At the LDA level, the (111) surface of NiSi2 in Fm-3m (6.2 Å film) (remark: doubtful: it includes the strain energy of another functional's geometry) shows a surface energy of 1.35 J/m^2.
At the PBEsol level, neutral carbon at an interstitial site (C_i) in rock salt InN (32-atom cell) shows a DOS near E_F (about ±0.4 eV) of 0.129 states/eV per atom.
According to rev-vdW-DF2, a sheet of GeBiSbTe4 in C2/m (2 layers) has an ionization potential (IP) of 4.92 eV.
At the PBE0 level, BaSrTiSnO6 in No. 216 shows a calculated energy band gap of 5.53 eV.
At the MACE-MPA-0+D3(BJ) (machine-learned potential) level, a neutral aluminum monovacancy (V_Al) in Ga2AlSb3 in No. 156 (24-atom cell, from the pure elements) shows a formation enthalpy of 1.45 eV.
At the PBE level, a (110)-oriented NaCl-type LaAs surface (15.3 Å film) shows a mean nearest-neighbor separation of 3.028 Å, a separation of the film's two opposite outermost atomic planes of 13.03 Å and a smallest interatomic separation of 2.950 Å.
At the LDA level, a (11-20)-oriented NiAuCu2In2 surface in No. 156 (8.8 Å film) shows a work function φ of 4.56 eV.
Experimentally, undoped SiO2 (phase not stated) has a band gap of 9.0 eV (indirect). At the HSE06 level, a neutral O vacancy (site 1 of 4) in SiO2 in P21 (36-atom cell) shows a calculated largest eigenvalue gap in the neighborhood of the Fermi level of 6.863 eV and a calculated energy gap between occupied and unoccupied states of 6.863 eV.